Compound & Symmetry & Theory & Electronic DOS in a window of about ±0.2 eV centered on the Fermi energy [states/eV per atom] & Mean magnitude of the group velocity on the Fermi surface [10⁵ m/s] \\
\hline
Au$_{3}$Pt & P4/mmm & r2SCAN & 0.378 & 8.671 \\